PET-OMat corrected by r2SCAN, by classical dynamics at 300 K run on MnHfF6 (Fm-3m) finished: linear CTE at 300 K (MD, DFT-corrected potential) = -1.5 ×10⁻⁶ K⁻¹
PET-OMat corrected by r2SCAN, by classical dynamics at 300 K run on ZrVF6 (Fm-3m) finished: linear CTE at 300 K (MD, DFT-corrected potential) = -5.3 ×10⁻⁶ K⁻¹
PET-OMat corrected by r2SCAN, by classical dynamics at 300 K run on MnPd3O8 (P2/m), temperature: 1200 finished: linear CTE at 300 K (MD, DFT-corrected potential) = 10.0 ×10⁻⁶ K⁻¹